According to DFT-r2SCAN, an O atom (bonded to 2 Ga and 1 Zn; 2.47 Å from the defect) at interstitial H (charge +1; as a hydroxyl; nearest metals Ga at 2.5 Å, Ga at 2.6 Å, Ga at 2.6 Å, Zn at 2.7 Å and In at 2.8 Å) in non-crystalline In–Ga–Zn oxide with [In]:[Ga]:[Zn] = 2:3:1 (remark: not checked against measurements; a learned potential made the glass; without the cell's charged background, about 0.2 eV higher per unit of positive charge; with the core hole its sign may differ) has an initial-state O 1s binding-energy shift (relative to its element's mean in the defect-free film) of 0.26 eV and an initial-state O 1s binding-energy shift (relative to the same atom without the defect) of 0.25 eV.
At the DFT-HSE06 level, the Si–Si complex (Si_Hf–Si_Hf) in monoclinic hafnium(IV) oxide (charge +1, spin 1/2, about C1 symmetry, nucleus: O with 3 Hf at 2.07 to 2.17 Å and 1 O at 2.13 Å, 2.13 Å from the atom with the most spin) shows an isotropic ¹⁷O hyperfine coupling a of -75.4 MHz, an axial ¹⁷O hyperfine coupling b (A∥ = a + 2b) of -73.0 MHz, a quadrupole coupling eQVzz/h of ¹⁷O of -6.13 MHz, a field-gradient asymmetry η of 0.05, a net spin on the atom (in its Voronoi cell) of 0.445 electrons and a net s spin on the atom (in its PAW sphere) of 0.012 electrons.
According to LAK on r2SCAN geometries, an O atom (bonded to 3 Ga; 3.64 Å from the defect) at an O vacancy holding two H (charge +2; as one H on metal and a hydroxyl; the missing O was bonded to 3 Ga; nearest metals Ga at 1.6 Å, Ga at 2.6 Å, Ga at 3.0 Å, Ga at 3.3 Å and Ga at 3.3 Å) in amorphous gallium zinc oxide with an atomic Ga:Zn ratio of 5:1 (remark: such values missed their lab check; a learned potential made the glass) has a quadrupole coupling C_Q of ¹⁷O of 5.33 MHz.
According to r2SCAN with a full core hole, an O atom (neighbours Ga at 1.93 Å (which has 4 O), In at 2.11 Å (5 O), In at 2.21 Å (6 O), In at 2.24 Å (6 O)) in amorphous indium gallium oxide with an atomic In:Ga ratio of 3:1 (defect-free, melt-quenched sample 5, broadened by 1 eV, energy scale aligned to the experimental peak of ZnO) (remark: such values missed their lab check; a learned potential made the glass) has an onset of the O K-edge absorption (where the cross-section reaches 0.25 Mb) of 532.37 eV, a centroid of the O K-edge absorption (over 528 to 548 eV) of 538.28 eV, a peak energy of the O K-edge absorption (1st of 2 peaks) of 533.8 eV and a peak energy of the O K-edge absorption (2nd of 2 peaks) of 538.9 eV.
According to PBEsol on HSE06 geometries, the Ca–Ta complex (Ca_Zr–Ta_Zr) in m-zirconium(IV) oxide (charge 0, spin 1/2, about C1 symmetry, nucleus: Zr with 7 O at 2.07 to 2.22 Å, 2.22 Å from the atom with the most spin) (remark: this charge is never the stable one; the isotropic part is numerically unsure by about 3 MHz; the isotropic part lacks core polarization) has an isotropic ⁹¹Zr hyperfine coupling a of 7.63 MHz.
At the DFT-HSE06 level, a Si dangling bond (backed by two Si and one Ge, a centre of the Pb family) with added H near the interface of SiO2 on Si0.75Ge0.25(001) strained to Si (0.9 Å into the Si0.75Ge0.25 from interface 1) (remark: one site in one model; a lower structure may be missing; this method missed its lab check) shows a binding energy (positive if bound) relative to a free H atom (charge 0 before and after) of 3.43 eV, a binding energy (positive if bound) relative to a free H atom (Fermi level at the VBM of Si0.75Ge0.25) of 3.43 eV, a binding energy (positive if bound) relative to a free H atom (Fermi level at mid-gap of Si0.75Ge0.25) of 3.43 eV and a binding energy (positive if bound) relative to a free H atom (Fermi level at the CBM of Si0.75Ge0.25) of 3.08 eV.
According to transition-state theory with Eckart tunneling on PBE0-D3(BJ)//ωB97X-D3(BJ), the abstraction reaction SiHCl3 + O → SiCl3 + OH in the gas phase has a log10 of the rate constant in cm³ molecule⁻¹ s⁻¹ (100 °C, high-pressure limit) of -10.5, a log10 of the rate constant in cm³ molecule⁻¹ s⁻¹ (200 °C, high-pressure limit) of -10.8, a log10 of the rate constant in cm³ molecule⁻¹ s⁻¹ (300 °C, high-pressure limit) of -10.9 and a log10 of the rate constant in cm³ molecule⁻¹ s⁻¹ (400 °C, high-pressure limit) of -11.0.
At the ωB97M-V//r2SCAN+rVV10 level, the reaction Sc(dmae)2* + F* + Hdmae(g) → Sc(dmae)3* + HF(g) (dmae = 2-dimethylaminoethoxide) at a top Sc atom (originally bonded to 5 F) on ScF3(100) at its fivefold site (1.62 nm² cell) (remark: not checked against measurements; a state may be metastable; crowded by its periodic images; includes a rearrangement of the surface) shows a reaction energy of the ligand's uptake of -0.48 eV.
According to PBEsol on r2SCAN geometries, a recoiling Ga atom in InGaAs2 (CuAu-ordered zinc blende structure, bonded to 4 As, 144-atom cell at 0 K, kicked along [-0.61 -1 0.69], 12° from pointing at a bonded neighbour, on a line that passes 0.5 Å from the As atom 2.4 Å ahead, one trajectory after a recoil of 15.7 eV) (remark: not checked against measurements) has a potential energy over the perfect crystal's (at the trajectory's highest frame) of 11.17 eV.
At the rev-vdW-DF2 level, CH2CHC(a) → CHCHC(a) + H(a) on the Al-terminated (10-11) face of Ni2Al3 (remark: not checked against measurements) shows a reaction energy (each species adsorbed separately) of 0.02 eV.
According to RPBE//rev-vdW-DF2, the net deposition reaction HfCl4 (g) + 2 SiH4 (g) -> HfSi2 (s) + 2 H2 (g) + 4 HCl (g) (remark: this method missed its lab check, putting depositions too far uphill) has an electronic reaction energy of 3.96 eV, a reaction free energy with each gas at 1 bar (200 °C) of 2.28 eV, a reaction free energy with each gas at 1 bar (300 °C) of 1.95 eV and a reaction free energy with each gas at 1 bar (400 °C) of 1.61 eV.
At the r2SCAN+rVV10 on rescaled r2SCAN geometries level, a F interstitial in zirconium (P6_3/mmc, No. 194) (P_F2 = 1 bar, solid solution only, compounds not considered) (remark: not checked against measurements; beyond the dilute limit, so only a formal value) shows a log10 of the solubility in F atoms per host atom (100 °C) of 54.2, a log10 of the solubility in F atoms per host atom (400 °C) of 28.2 and a log10 of the solubility in F atoms per host atom (800 °C) of 16.2.
According to RPBE + transition-state theory with a kT/h prefactor, a threefold-coordinated Ga with a dangling bond, bonded to two As and one O, near the interface of Al2O3 on the cation-terminated In0.5Ga0.5As(001) surface (0.5 Å into the In0.5Ga0.5As from interface 2, the lower cation-terminated (001) face of In0.5Ga0.5As against Al2O3, total charge 0, reaction: among the atoms of Ga-H + H′2, a step that breaks In-H and H-H and forms Ga-H, In-O and H-H) (remark: one path at one site in one model; a more direct path may be much lower; the reactants have a lower arrangement; not checked against measurements) has a log10 of the zero-point-corrected forward rate per second (at 125 °C) of 8.2 and a log10 of the zero-point-corrected forward rate per second (at 400 °C) of 10.4.
At the ωB97M-V/SMD//B3LYP-D4 with no outer waters level, [Hf(C3H6NO3)(OH)3(H2O)](aq) (distorted octahedral, singlet, ligand bound by 1 alcohol O and 1 carboxyl O, protonated at amine N; ligand, in any protonation state: L-serinate) shows a Wiberg bond order from Hf to the ligand's alcohol O of 0.71, a Wiberg bond order from Hf to the ligand's carboxyl O of 0.39, a lowest Wiberg bond order from Hf to hydroxide of 0.77, a highest Wiberg bond order from Hf to hydroxide of 0.80 and a Wiberg bond order from Hf to water of 0.23.
According to transition-state theory with Eckart tunneling on PW6B95-D3(BJ)//ωB97X-D3(BJ), gas-phase ligand exchange between WO2Cl2 and SiF4 to form WO2ClF and SiClF3 (remark: not checked against measurements) has a log10 of the rate constant in cm³ molecule⁻¹ s⁻¹ (100 °C, high-pressure limit) of -28.9, a log10 of the rate constant in cm³ molecule⁻¹ s⁻¹ (200 °C, high-pressure limit) of -25.9, a log10 of the rate constant in cm³ molecule⁻¹ s⁻¹ (300 °C, high-pressure limit) of -23.9 and a log10 of the rate constant in cm³ molecule⁻¹ s⁻¹ (400 °C, high-pressure limit) of -22.5.
At the DFT-r2SCAN level, an O atom (neighbours Zn at 1.91 Å (which has 4 O), In at 2.08 Å (5 O), Zn at 2.21 Å (4 O), In at 2.25 Å (6 O); 2.56 Å from the defect) at an O vacancy holding one H (charge -1; as H on metal; the missing O was bonded to 3 In and 1 Zn; nearest metals In at 1.6 Å, In at 2.0 Å, Zn at 2.1 Å, In at 2.7 Å and In at 3.4 Å) in non-crystalline In–Ga–Zn oxide with [In]:[Ga]:[Zn] = 5:1:3 (remark: such values missed their lab check; a learned potential made the glass; it may ionize in a larger cell; metals trap two of the electrons, and in HSE06 such forms are almost never as stable as charge +1; the sign means little, as η is near 1) shows a quadrupole coupling C_Q of ¹⁷O of -4.57 MHz and a field-gradient asymmetry η of 1.